Calculations on the dissociation of adsorbed CH₃CH₂I into adsorbed C₂H₅ and I on F-precovered Mo(110) (10.7 F atoms per nm²) (surface cell area 1.12 nm²) with harmonic transition-state theory on RPBE//rev-vdW-DF2 (remark: the layer has a lower arrangement that the search missed; the layer rearranges into a higher form than its reference, and a lower one may exist; further bonds break past the saddle) yield a log10 of the forward rate coefficient in s⁻¹ at 200 °C of 9.8, a log10 of the forward rate coefficient in s⁻¹ at 300 °C of 10.3 and a log10 of the forward rate coefficient in s⁻¹ at 400 °C of 10.6.
With harmonic transition-state theory on optB88-vdW//rev-vdW-DF2, we obtain for the MoF₅* → MoF₄* + F* step on Si-terminated t-MoSi₂(112) at a N(CH₃)₂ precoverage of 3.2 nm⁻² (surface cell area 1.24 nm²) (remark: the same calculation in rev-vdW-DF2 missed its lab check on clean surfaces' barriers; an adsorbed state may be short-lived; it may split as it lands; no saddle, as the path falls straight to the products; may be too fast, as any rise to the separated fragments isn't counted; further bonds break past the saddle) a log10 of the forward rate coefficient in s⁻¹ at 200 °C of 10.5, a log10 of the forward rate coefficient in s⁻¹ at 300 °C of 10.9 and a log10 of the forward rate coefficient in s⁻¹ at 400 °C of 11.1.